| crystal | space group | method | remark | me* [mₑ] |
|---|---|---|---|---|
| tetragonal RbMgP | P4/nmm, No. 129 | TASK | - | 0.46 |
| rhombohedral Ge4SnSSe4 | R3m, No. 160 | DFT-r2SCAN | doubtful: it relaxed to a cell whose proportions differ from the given one's by over 8% | 0.24 |
| monoclinic MgCu2SnTe3Se | Cm, No. 8 | DFT-r2SCAN | doubtful | 0.07 |
| tetragonal Cs2SrZnI2Br4 | I4/mmm, No. 139 | M06-SX | - | 0.30 |